formula & space group & functional & result \\
\hline
La$_3$IrIn$_5$ & P$\bar{6}$2m & DFT-r2SCAN & density of states at the Fermi level with spin-orbit coupling 0.46 per eV per atom \\
YCu$_2$Sn & P6$_3$/mmc & DFT-r2SCAN & density of states at the Fermi level with spin-orbit coupling 0.46 per eV per atom \\
MnPt$_2$ & I4$_1$/amd & DFT-r2SCAN & density of states at the Fermi level with spin-orbit coupling 0.37 per eV per atom; cohesive energy E$_c$ including the spin-orbit interaction 5.08 eV/atom \\
Nb$_{14}$PtSn & Cmmm & DFT-r2SCAN & density of states at the Fermi level with spin-orbit coupling 0.91 per eV per atom \\